Calculated properties

a learned potential run on melt-quenched amorphous Te-Ge (23 at.% Ge, balance Te) finished: density = 5.360 g/cm³, number density = 28.078 atoms/nm³, mean coordination = 2.638
r2SCAN+rVV10 run on melt-quenched amorphous Hf17.1La15.1Al7.5O44.6N15.7 (remark: a learned potential made the glass) finished: density = 7.204 g/cm³, Young's modulus = 106.348 GPa, mean coordination of the cations = 5.780, mean bond length = 2.255 Å, formation energy = -3.087 eV/atom
DFT-HSE06 run on melt-quenched amorphous aluminum silicon magnesium oxide (Al0.48Si0.42Mg0.1O1.66) (remark: a learned potential made the glass) finished: calculated gap with tail states = 5.657 eV
DFT-r2SCAN run on a-Fe-Cr-B (35 at.% Cr and 15 at.% B, balance Fe) (remark: a learned potential made the glass) finished: density = 6.995 g/cm³, mean coordination = 12.412, mean bond length = 2.539 Å, formation energy = 0.217 eV/atom
r2SCAN+rVV10 run on melt-quenched amorphous tantalum hafnium oxide (Ta0.63Hf0.37O2.315) (remark: a learned potential made the glass) finished: Cahill-Pohl minimum thermal conductivity at 300 K = 0.78 W/(m K), Cahill-Pohl minimum thermal conductivity at high temperature = 0.85 W/(m K), longitudinal speed of sound = 4.13 km/s, transverse speed of sound = 2.22 km/s
r2SCAN+rVV10 run on amorphous Zn56Ga26Sn18 oxide (remark: a learned potential made the glass) finished: Cahill-Pohl minimum thermal conductivity at 300 K = 0.99 W/(m K), Cahill-Pohl minimum thermal conductivity at high temperature = 1.1 W/(m K), longitudinal speed of sound = 5.24 km/s, transverse speed of sound = 2.64 km/s
DFT-HSE06 run on melt-quenched amorphous ZrSiO4, electrons trapped by the film itself (remark: this method missed its lab check; a learned potential made the glass; only 3 of 6 sites gave a value; often inside a band) finished: standard deviation over sites of the vertical level above valence band (charge -1 to -2) = 0.32 eV
DFT-HSE06 run on melt-quenched amorphous Na2Si2O5, Sb_Si, mean over sites (remark: this method missed its lab check; a learned potential made the glass; HSE06 spreads holes too much in silica) finished: vertical level above valence band (charge +1 to 0) = 4.76 eV, vertical level below conduction band (charge +1 to 0) = 0.46 eV, vertical level above valence band (charge 0 to -1) = 4.17 eV, vertical level below conduction band (charge 0 to -1) = 1.05 eV, vertical level above valence band (charge -1 to 0) = 0.55 eV, vertical level below conduction band (charge -1 to 0) = 4.67 eV
DFT-HSE06 run on melt-quenched amorphous HfO2, C_i, mean over sites (remark: this method failed its lab check; a learned potential made the glass) finished: transition level above valence band (-1/-2) = 3.47 eV, transition level below conduction band (-1/-2) = 2.14 eV, transition level above valence band (-2/-3) = 4.54 eV, transition level below conduction band (-2/-3) = 1.08 eV, transition level above valence band (-3/-4) = 3.61 eV, transition level below conduction band (-3/-4) = 2.00 eV
r2SCAN+rVV10 run on melt-quenched amorphous Hf-Nb-O (cation ratio Hf:Nb = 95:5) (remark: a learned potential made the glass) finished: harmonic heat capacity (100 K) = 0.116 J/(g K), harmonic heat capacity (150 K) = 0.172 J/(g K), harmonic heat capacity (200 K) = 0.217 J/(g K), harmonic heat capacity (250 K) = 0.251 J/(g K), harmonic heat capacity (300 K) = 0.276 J/(g K), harmonic heat capacity (400 K) = 0.308 J/(g K)
DFT-HSE06 run on melt-quenched amorphous SiO2, Ti_i, mean over sites (remark: this method missed its lab check; a learned potential made the glass; HSE06 spreads holes too much in silica; only 3 of 6 sites gave a value) finished: vertical level above valence band (charge +1 to 0) = 7.09 eV, vertical level below conduction band (charge +1 to 0) = 0.39 eV
r2SCAN+rVV10 run on melt-quenched amorphous ITZO (Zn:In:Sn = 48:38:14) (remark: a learned potential made the glass) finished: density = 6.360 g/cm³, Young's modulus = 108.508 GPa, mean coordination of the cations = 4.976, mean bond length = 2.079 Å, formation energy = -1.682 eV/atom